According to GGA-PBEsol, the (1 0 0) face of Zr3Ga2 in #127 (7.3 Å thick film) has a mean NN distance of 2.715 Å, a slab thickness between the outermost nuclei of 5.804 Å and a minimum nearest-neighbour distance of 2.611 Å.
At the GGA-PBE level, the (1 1 0) face of 3C-silver (11.7 Å thick film) shows a mean NN distance of 2.882 Å, a slab thickness between the outermost nuclei of 10.12 Å and a minimum nearest-neighbour distance of 2.868 Å.
At the GGA-PBE level, the (0001) face of β-tin nitride (6.9 Å thick film) shows a mean NN distance of 2.016 Å, a slab thickness between the outermost nuclei of 5.976 Å and a minimum nearest-neighbour distance of 1.978 Å.
At the GGA-PBE level, the (0 0 1) face of NaCl-type indium monotelluride (15.7 Å thick film) shows a mean NN distance of 3.108 Å, a slab thickness between the outermost nuclei of 13.14 Å and a minimum nearest-neighbour distance of 3.055 Å.
At the GGA-PBEsol level, the (10-10) face of AgPd2AuSn2 in #164 (16.1 Å thick film) shows a mean NN distance of 2.715 Å, a slab thickness between the outermost nuclei of 15.61 Å and a minimum nearest-neighbour distance of 2.579 Å.
According to GGA-PBE, the (10-10) surface of ZrTiN2 in R-3m (4.5 Å film) has a mean NN distance of 2.003 Å, a slab thickness between the outermost nuclei of 3.419 Å and a minimum nearest-neighbour distance of 1.899 Å.
According to GGA-PBEsol, the (1 0 0) face of ordered Zr0.5Ti0.5O2 in #12 (6.1 Å thick film) has a mean NN distance of 1.893 Å, a slab thickness between the outermost nuclei of 4.352 Å and a minimum nearest-neighbour distance of 1.773 Å.
According to r2SCAN meta-GGA, the (1 0 0) face of LiC in #71 (7.3 Å thick film) has a mean NN distance of 1.708 Å, a slab thickness between the outermost nuclei of 5.288 Å and a minimum nearest-neighbour distance of 1.250 Å.
At the GGA-PBEsol level, the (0 0 1) face of TaW2 in #69 (6.8 Å thick film) shows a mean NN distance of 2.741 Å, a slab thickness between the outermost nuclei of 4.464 Å and a minimum nearest-neighbour distance of 2.741 Å.
According to PBE+D3(BJ), a nanosheet of epsilon-gallium telluride in #187 (2-layer) has a mean NN distance of 2.563 Å, an out-of-plane distance between the outermost atoms of 13.29 Å and an average layer spacing d_avg of 8.289 Å.
According to r2SCAN meta-GGA, the (0 0 1) face of scheelite-type yttrium arsenate (8.4 Å thick film) has a mean NN distance of 1.803 Å, a slab thickness between the outermost nuclei of 7.402 Å and a minimum nearest-neighbour distance of 1.693 Å.
At the GGA-PBE level, the (1 0 0) face of HfSnO4 in #65 (10.3 Å thick film) shows a mean NN distance of 2.037 Å, a slab thickness between the outermost nuclei of 9.395 Å and a minimum nearest-neighbour distance of 1.971 Å.
According to GGA-PBE, the (11-20) face of AgCrTe2 in #160 (4.1 Å thick film) has a mean NN distance of 2.665 Å, a slab thickness between the outermost nuclei of 2.829 Å and a minimum nearest-neighbour distance of 2.614 Å.
At the GGA-PBE level, the (001) surface of Cr3S4-type FeTi2S4 in C2/m (10.5 Å film) shows a mean NN distance of 2.374 Å, a slab thickness between the outermost nuclei of 8.536 Å and a minimum nearest-neighbour distance of 2.277 Å.
At the PBE+D3(BJ) level, a nanosheet of Pt2S2SeTe in #156 (3-layer) shows a mean NN distance of 2.496 Å, an out-of-plane distance between the outermost atoms of 26.87 Å and an average layer spacing d_avg of 9.628 Å.
At the DFT-LDA level, the (11-20) face of RuIrCo in #156 (5.3 Å thick film) shows a mean NN distance of 2.394 Å, a slab thickness between the outermost nuclei of 3.679 Å and a minimum nearest-neighbour distance of 2.345 Å.
At the r2SCAN meta-GGA level, the (0 0 1) face of NbWTi2O8 in #71 (6.8 Å thick film) shows a mean NN distance of 1.911 Å, a slab thickness between the outermost nuclei of 6.346 Å and a minimum nearest-neighbour distance of 1.863 Å.
According to GGA-PBEsol, the (010) surface of Sb4S3Te3 in Cm (6.1 Å film) has a mean NN distance of 2.598 Å, a slab thickness between the outermost nuclei of 6.138 Å and a minimum nearest-neighbour distance of 2.345 Å.
According to GGA-PBE, the (10-10) face of NbAl5 in #182 (13.0 Å thick film) has a mean NN distance of 2.754 Å, a slab thickness between the outermost nuclei of 11.43 Å and a minimum nearest-neighbour distance of 2.686 Å.
According to GGA-PBEsol, the (0 1 0) face of ordered PtS0.5Se1.5 in #8 (5.6 Å thick film) has a mean NN distance of 2.389 Å, a slab thickness between the outermost nuclei of 3.498 Å and a minimum nearest-neighbour distance of 2.274 Å.
According to GGA-PBE, the (0 0 1) face of SrTe2 in #205 (15.9 Å thick film) has a mean NN distance of 2.965 Å, a slab thickness between the outermost nuclei of 13.70 Å and a minimum nearest-neighbour distance of 2.786 Å.
According to rev-vdW-DF2, a nanosheet of ordered GeS0.5Se0.5 in #11 (3-layer) has a mean NN distance of 2.485 Å, an out-of-plane distance between the outermost atoms of 13.38 Å and an average layer spacing d_avg of 5.375 Å.
According to DFT-LDA, the (0001) face of C40 tantalum disilicide in #180 (10.9 Å thick film) has a mean NN distance of 2.560 Å, a slab thickness between the outermost nuclei of 8.869 Å and a minimum nearest-neighbour distance of 2.510 Å.
According to rev-vdW-DF2, a nanosheet of GeBiSbTe4 in #160 (2-layer) has a mean NN distance of 3.007 Å, an out-of-plane distance between the outermost atoms of 25.11 Å and an average layer spacing d_avg of 13.95 Å.